the reaction H2O2* → 2 OH* on Ir(111) precovered with 1.9 (Cp) per nm², 1.61 nm² cell by harmonic transition-state theory on RPBE//rev-vdW-DF2 (remark: the layer has a lower arrangement that the search missed; the reactant is unbound in this method, so this means little) => log10 of the forward rate coefficient in s⁻¹ at 200 °C 13.0, log10 of the forward rate coefficient in s⁻¹ at 300 °C 13.1, log10 of the forward rate coefficient in s⁻¹ at 400 °C 13.1
AlCl2–Cl bond-breaking step AlCl3* → AlCl2* + Cl* on Al-terminated RuAl(100) with 1.9 PF3 nm⁻² preadsorbed, slab cell with a surface area of 1.07 nm² by harmonic transition-state theory on r2SCAN+rVV10//rev-vdW-DF2 (remark: the same calculation in rev-vdW-DF2 missed its lab check on clean surfaces' barriers; may be too fast, as any rise to the separated fragments isn't counted) => log10 of the forward rate coefficient in s⁻¹ at 200 °C 6.5, log10 of the forward rate coefficient in s⁻¹ at 300 °C 7.6, log10 of the forward rate coefficient in s⁻¹ at 400 °C 8.4, log10 γ (reaction probability per gas-phase collision with the surface, no blocking by the layer, 300 °C) 0.0
the reaction Ru(EtCp)(dmpd)* + O* → Ru(dmpd)* + cyclo[C(CH2CH3)CHCH(O)CHCH]* on Ru(10-11), dmpd: 2,4-dimethylpentadienyl by harmonic transition-state theory on optB88-vdW//rev-vdW-DF2 (remark: the same calculation in rev-vdW-DF2 missed its lab check on barriers; only an estimate, as no saddle converged) => common logarithm of the rate constant of the forward reaction in s⁻¹ per site, at 200 °C and unit coverages -1.2, common logarithm of the rate constant of the forward reaction in s⁻¹ per site, at 300 °C and unit coverages 1.3, common logarithm of the rate constant of the forward reaction in s⁻¹ per site, at 400 °C and unit coverages 3.1, base-10 logarithm of the per-site reverse rate constant in s⁻¹ at 300 °C and unit coverages -16.7
transfer of one iodine atom from AlI3* to the surface, leaving AlI2*, on Al/Rh-terminated RhAl(110) at an initial coverage of 15.8 Al* per nm², slab cell with a surface area of 1.01 nm² by harmonic transition-state theory on optB88-vdW//rev-vdW-DF2 (remark: the same calculation in rev-vdW-DF2 missed its lab check on clean surfaces' barriers; the surface itself rearranges; may be too fast, as any rise to the separated fragments isn't counted) => log10 of the forward rate coefficient in s⁻¹ at 200 °C 10.7, log10 of the forward rate coefficient in s⁻¹ at 300 °C 11.0, log10 of the forward rate coefficient in s⁻¹ at 400 °C 11.2, common logarithm of the reaction probability per molecule striking the surface from the gas at 300 °C 0.0